{"compound": "ZnGeP2", "space_group": "Pna21", "system": "(110) surface", "method": "DFT (r2SCAN)", "remark": "may be polar", "γ_surf [J m-2]": 0.84}
{"compound": "Ge1 Sc6 Se5", "space_group": "C2/m", "system": "(10-1)-oriented surface", "method": "DFT (r2SCAN)", "γ_surf [J m-2]": 0.60}